Calculated properties

We ran r2SCAN on tetragonal Sc2CoAu (#123) and found that its R at λ = 450 nm is 44 %, its R at λ = 550 nm is 37 %, its R at λ = 633 nm is 44 % and its R at λ = 650 nm is 44 %.
When orthorhombic Dy7Ir2Te2 (#44) is calculated with r2SCAN, the R at λ = 450 nm is 36 %, the R at λ = 550 nm is 40 %, the R at λ = 633 nm is 45 % and the R at λ = 650 nm is 46 %.
When monoclinic Pd2AuTe4 (#12) is calculated with r2SCAN+rVV10, the R at λ = 450 nm is 60 %, the R at λ = 550 nm is 69 %, the R at λ = 633 nm is 71 % and the R at λ = 650 nm is 71 %.
We ran r2SCAN on monoclinic MnRhS4 (#14) and found that its R at λ = 450 nm is 42 %, its R at λ = 550 nm is 47 %, its R at λ = 633 nm is 50 % and its R at λ = 650 nm is 50 %.
When tetragonal Ba2RhPd3As4 (#115) is calculated with r2SCAN, the R at λ = 450 nm is 27 %, the R at λ = 550 nm is 42 %, the R at λ = 633 nm is 50 % and the R at λ = 650 nm is 52 %.
We ran r2SCAN on tetragonal Mg5PdSn (#123) and found that its R at λ = 450 nm is 66 %, its R at λ = 550 nm is 54 %, its R at λ = 633 nm is 49 % and its R at λ = 650 nm is 50 %.
When orthorhombic Y6RhPt5 (#71) is calculated with r2SCAN, the R at λ = 450 nm is 37 %, the R at λ = 550 nm is 48 %, the R at λ = 633 nm is 58 % and the R at λ = 650 nm is 59 %.
When rhombohedral Ba2SrPt7B2 (#166) is calculated with r2SCAN, the R at λ = 450 nm is 46 %, the R at λ = 550 nm is 48 %, the R at λ = 633 nm is 55 % and the R at λ = 650 nm is 56 %.
When cubic BaHg4F12 (#229) is calculated with r2SCAN, the R at λ = 450 nm is 1 %, the R at λ = 550 nm is 1 %, the R at λ = 633 nm is 11 % and the R at λ = 650 nm is 13 %.
We ran r2SCAN on monoclinic Ca2Au3Zn2 (#12) and found that its R at λ = 450 nm is 65 %, its R at λ = 550 nm is 68 %, its R at λ = 633 nm is 71 % and its R at λ = 650 nm is 71 %.
We ran r2SCAN on hexagonal BaAg3Au2 (#191) and found that its R at λ = 450 nm is 57 %, its R at λ = 550 nm is 64 %, its R at λ = 633 nm is 66 % and its R at λ = 650 nm is 66 %.
We ran r2SCAN on Np2N3 (Ia-3) and found that its R at λ = 450 nm is 29 %, its R at λ = 550 nm is 27 %, its R at λ = 633 nm is 29 % and its R at λ = 650 nm is 29 %.
When CrIrPd2 (P4/mmm) is calculated with r2SCAN, the R at λ = 450 nm is 62 %, the R at λ = 550 nm is 64 %, the R at λ = 633 nm is 72 % and the R at λ = 650 nm is 73 %.
We ran r2SCAN on orthorhombic Sr2Pd4Sb3 (#64) and found that its R at λ = 450 nm is 38 %, its R at λ = 550 nm is 43 %, its R at λ = 633 nm is 50 % and its R at λ = 650 nm is 51 %.
When trigonal MgHfPd2Ga2 (#164) is calculated with r2SCAN, the R at λ = 450 nm is 47 %, the R at λ = 550 nm is 43 %, the R at λ = 633 nm is 54 % and the R at λ = 650 nm is 55 %.
We ran r2SCAN on rhombohedral PtTi3Te6 (#148) and found that its R at λ = 450 nm is 41 %, its R at λ = 550 nm is 43 %, its R at λ = 633 nm is 43 % and its R at λ = 650 nm is 43 %.
We ran r2SCAN on tetragonal MgNiZn (#107) and found that its R at λ = 450 nm is 56 %, its R at λ = 550 nm is 46 %, its R at λ = 633 nm is 47 % and its R at λ = 650 nm is 48 %.
We ran r2SCAN on monoclinic Pt5B2 (#15) and found that its R at λ = 450 nm is 43 %, its R at λ = 550 nm is 51 %, its R at λ = 633 nm is 54 % and its R at λ = 650 nm is 55 %.
When Ti5Ge3C (P63/mcm) is calculated with r2SCAN, the R at λ = 450 nm is 46 %, the R at λ = 550 nm is 52 %, the R at λ = 633 nm is 50 % and the R at λ = 650 nm is 50 %.
We ran r2SCAN on Cr3Si-type Nb3Al and found that its R at λ = 450 nm is 54 %, its R at λ = 550 nm is 60 %, its R at λ = 633 nm is 61 % and its R at λ = 650 nm is 61 %.
When orthorhombic Ta5Nb (#65) is calculated with r2SCAN, the R at λ = 450 nm is 44 %, the R at λ = 550 nm is 37 %, the R at λ = 633 nm is 53 % and the R at λ = 650 nm is 59 %.
When orthorhombic V4C2P (#63) is calculated with r2SCAN, the R at λ = 450 nm is 51 %, the R at λ = 550 nm is 53 %, the R at λ = 633 nm is 57 % and the R at λ = 650 nm is 58 %.
We ran r2SCAN on orthorhombic Y4GaCTe (#63) and found that its R at λ = 450 nm is 37 %, its R at λ = 550 nm is 42 %, its R at λ = 633 nm is 48 % and its R at λ = 650 nm is 47 %.
We ran r2SCAN on YMg12 (I4/mmm) and found that its R at λ = 450 nm is 82 %, its R at λ = 550 nm is 80 %, its R at λ = 633 nm is 80 % and its R at λ = 650 nm is 80 %.
When Fe4Zn (I4/m) is calculated with r2SCAN, the R at λ = 450 nm is 51 %, the R at λ = 550 nm is 53 %, the R at λ = 633 nm is 56 % and the R at λ = 650 nm is 57 %.
We ran r2SCAN+rVV10 on tetragonal Y5AsTe4 (#139) and found that its R at λ = 450 nm is 24 %, its R at λ = 550 nm is 21 %, its R at λ = 633 nm is 23 % and its R at λ = 650 nm is 25 %.
When hexagonal Hf3RhPd2Al3 (#189) is calculated with r2SCAN, the R at λ = 450 nm is 42 %, the R at λ = 550 nm is 50 %, the R at λ = 633 nm is 53 % and the R at λ = 650 nm is 54 %.
When Na3Hg2 (P42/mnm) is calculated with r2SCAN, the R at λ = 450 nm is 66 %, the R at λ = 550 nm is 75 %, the R at λ = 633 nm is 82 % and the R at λ = 650 nm is 82 %.
We ran r2SCAN on Pd8In2Se (Immm) and found that its R at λ = 450 nm is 51 %, its R at λ = 550 nm is 57 %, its R at λ = 633 nm is 61 % and its R at λ = 650 nm is 61 %.
When rhombohedral LaSc2Cu2Ga2 (#166) is calculated with r2SCAN, the R at λ = 450 nm is 46 %, the R at λ = 550 nm is 50 %, the R at λ = 633 nm is 51 % and the R at λ = 650 nm is 51 %.
We ran r2SCAN on monoclinic Zr4RhPd3 (#6) and found that its R at λ = 450 nm is 43 %, its R at λ = 550 nm is 52 %, its R at λ = 633 nm is 54 % and its R at λ = 650 nm is 55 %.
When PtCuZn (P3m1) is calculated with r2SCAN, the R at λ = 450 nm is 55 %, the R at λ = 550 nm is 61 %, the R at λ = 633 nm is 61 % and the R at λ = 650 nm is 61 %.